Q: What does RPBE give for F at the Σ9 (114)[1-10] symmetric tilt grain boundary in bcc W (one solute atom per 0.85 nm²) (remark: the same calculation in r2SCAN missed its lab check)?
A: The segregation energy at the most stable site, relative to a substitutional site in bulk W (negative = favorable segregation) is -3.13 eV.